Simulation summary

Si3N4 capped with SiO2, added Al atom (bonded to 3 N at 1.85 to 1.91 Å; 2.1 Å into the amorphous Si3N4 from the interface) at a Si dangling bond (backed by three N) with Al in place of the Si (charge -3; spin moment 1 μB; 2.1 Å into the amorphous Si3N4 from the interface) in a stack | DFT-HSE06 (remark: one small model of the interface) | intrinsic-atomic-orbital (IAO) charge of Al (ground state): 0.68 e
Al2O3 on In3GaZn2O8 (both amorphous), Al atom (bonded to 3 O at 1.76 to 1.86 Å and 1 Al at 2.77 Å; 1.5 Å from the defect's centre; 2.0 Å into the amorphous Al2O3 from the interface) at an O vacancy (charge 0; 2.1 Å into the amorphous Al2O3 from the interface) in a stack | DFT-HSE06 (remark: one small model of the interface) | intrinsic-atomic-orbital (IAO) charge of Al (ground state): 0.96 e
amorphous Al2O3 on amorphous InGaZnO4, Al atom (bonded to 4 O at 1.72 to 1.87 Å; bonded to the added O; 3.8 Å into the amorphous Al2O3 from the interface) at interstitial O (charge 0; 2.3 Å into the amorphous Al2O3 from the interface) in a stack | DFT-HSE06 (remark: one small model of the interface; includes a wider rearrangement of the stack; atoms move off their sites) | intrinsic-atomic-orbital (IAO) charge of Al (ground state): 1.37 e
Al2O3 on Al0.25Ga0.75N(0001), Al atom (bonded to 4 O at 1.86 to 2.08 Å; 1.6 Å from the defect's centre; 4.1 Å into the amorphous Al2O3 from the interface at the Ga face (0001) of Al0.25Ga0.75N) at an O vacancy (charge 0; 3.6 Å into the amorphous Al2O3 from the interface at the Ga face (0001) of Al0.25Ga0.75N) in a stack | DFT-HSE06 (remark: one small model of the interface; the glass has partly ordered) | intrinsic-atomic-orbital (IAO) charge of Al (ground state): 0.87 e
overlayer of Al2O3 on (001)-oriented In0.5Ga0.5As terminated by arsenic atoms, Al atom (bonded to 1 F at 1.71 Å and 4 O at 1.82 to 2.05 Å; bonded to the added F; 2.2 Å into the amorphous Al2O3 from the interface) at an As dangling bond (backed by one As, one Ga and one In) with added F (charge -1; spin moment 1 μB; 0.2 Å into the In0.5Ga0.5As from the interface) in a stack | DFT-HSE06 (remark: one small model of the interface; the alloy is an ordered stand-in; the passivant doesn't stay bonded at the defect; the defect has rebonded away from its first site) | intrinsic-atomic-orbital (IAO) charge of Al (ground state): 1.38 e
HfO2 on Al2O3 (both amorphous), Al atom (bonded to 5 O at 1.77 to 1.94 Å; 2.3 Å from the defect's centre; 2.1 Å into the amorphous Al2O3 from the interface) at interstitial H (charge +1; 1.9 Å into the amorphous Al2O3 from the interface) in a stack | DFT-HSE06 (remark: one small model of the interface) | intrinsic-atomic-orbital (IAO) charge of Al (ground state): 1.32 e
amorphous Al2O3 on amorphous SiO2, Al atom (bonded to 4 O at 1.76 to 1.81 Å; 2.6 Å from the defect's centre; 3.3 Å into the amorphous Al2O3 from the interface) at an O vacancy (charge +2; 5.2 Å into the amorphous Al2O3 from the interface) in a stack | DFT-HSE06 (remark: one small model of the interface; includes a wider rearrangement of the stack) | intrinsic-atomic-orbital (IAO) charge of Al (ground state): 1.37 e